When an In atom (with a share of the trapped electrons; neighbours O at 2.12, 2.19, 2.32 and 2.59 Å; nearest metal Ga at 2.76 Å; 2.91 Å from the defect) at interstitial H (charge -1; as a hydroxyl; nearest metals In at 2.6 Å, In at 2.7 Å, In at 2.7 Å, In at 2.8 Å and In at 2.9 Å) in amorphous phase of In-Ga-Zn-O with 2:3:1 cation stoichiometry is calculated with r2SCAN (remark: such values missed their lab check, which had only other elements; a learned potential made the glass; it may ionize in a larger cell; metals trap two of the electrons, and in HSE06 such forms are almost never as stable as charge +1; includes a lasting rearrangement of the glass), the quadrupole coupling constant C_Q of ¹¹⁵In is -392 MHz and the EFG tensor asymmetry is 0.89.
We ran HSE06 on r2SCAN geometries on an In atom (bonded to 6 O; to 5 O without the defect; 3.92 Å from the defect) at interstitial H (charge -1; as H on metal; nearest metals Zn at 1.6 Å, Zn at 1.7 Å, Zn at 2.4 Å, Zn at 2.5 Å and In at 3.1 Å) in amorphous In-Zn-O with In:Zn = 1:5 (remark: such values missed their lab check, which had only other elements; a learned potential made the glass; usually not the lowest form at this charge) and found that its quadrupole coupling constant C_Q of ¹¹⁵In is -126 MHz.
We ran LAK on r2SCAN geometries on an In atom (neighbours O at 2.05, 2.16, 2.23 and 2.23 Å; H at 1.87 Å; nearest metal Zn at 3.13 Å; 1.87 Å from the defect) at an O vacancy with one H 3.6 Å away (charge -1; as H on metal; the missing O was bonded to 3 In and 1 Ga; the metals nearest to the vacant site are Zn at 1.5 Å, Ga at 1.6 Å, In at 2.5 Å, Zn at 2.8 Å and Zn at 3.5 Å) in amorphous In-Ga-Zn oxide (In:Ga:Zn = 3:1:2) (remark: such values missed their lab check, which had only other elements; a learned potential made the glass; it may ionize in a larger cell; metals trap two of the electrons, and in HSE06 such forms are almost never as stable as charge +1; the sign means little, as η is near 1) and found that its quadrupole coupling constant C_Q of ¹¹⁵In is -133 MHz and its EFG tensor asymmetry is 0.90.
We ran LAK on r2SCAN geometries on an In atom (bonded to 6 O; to 5 O without the defect; 3.78 Å from the defect) at an O vacancy holding two H (charge +2; as one H on metal and a hydroxyl; the missing O was bonded to 3 In and 1 Ga; nearest metals Ga at 2.0 Å, In at 2.1 Å, In at 2.2 Å, In at 2.4 Å and In at 3.6 Å) in amorphous In-Ga-O with In:Ga = 3:1 (remark: such values missed their lab check, which had only other elements; a learned potential made the glass; the sign means little, as η is near 1) and found that its quadrupole coupling constant C_Q of ¹¹⁵In is -133 MHz.
We ran LAK on r2SCAN geometries on an In atom (bonded to 5 O; to 6 O without the defect; 1.85 Å from the defect) at an O vacancy (charge 0; the missing O was bonded to 4 In; nearest metals In at 1.8 Å, In at 1.9 Å, In at 1.9 Å, In at 3.6 Å and In at 3.7 Å) in amorphous phase of In-Ga-Zn-O with 5:1:3 cation stoichiometry (remark: such values missed their lab check, which had only other elements; a learned potential made the glass) and found that its quadrupole coupling constant C_Q of ¹¹⁵In is -241 MHz.
We ran LAK on r2SCAN geometries on an In atom (bonded to 6 O; 3.81 Å from the defect) at an O vacancy (charge 0; the missing O was bonded to 2 In and 1 Ga; nearest metals Ga at 1.6 Å, In at 1.9 Å, In at 2.6 Å, Ga at 3.1 Å and In at 3.6 Å) in amorphous In-Ga-O with In:Ga = 2:1 (remark: such values missed their lab check, which had only other elements; a learned potential made the glass; the sign means little, as η is near 1) and found that its quadrupole coupling constant C_Q of ¹¹⁵In is 241 MHz.
We ran HSE06 on r2SCAN geometries on an In atom (bonded to 6 O; 2.88 Å from the defect) at interstitial H (charge +1; as a hydroxyl; nearest metals Ga at 2.4 Å, Zn at 2.5 Å, Ga at 2.7 Å, Zn at 2.8 Å and In at 2.9 Å) in amorphous phase of In-Ga-Zn-O with 1:1:2 cation stoichiometry (remark: such values missed their lab check, which had only other elements; a learned potential made the glass; the sign means little, as η is near 1) and found that its quadrupole coupling constant C_Q of ¹¹⁵In is -228 MHz.
We ran LAK on r2SCAN geometries on an In atom (bonded to 5 O; 3.58 Å from the defect) at interstitial H (charge -1; as H on metal; nearest metals In at 1.9 Å, In at 2.8 Å, In at 2.8 Å, In at 3.1 Å and In at 3.5 Å) in amorphous In2O3 (remark: such values missed their lab check, which had only other elements; a learned potential made the glass; usually not the lowest form at this charge) and found that its quadrupole coupling constant C_Q of ¹¹⁵In is 280 MHz.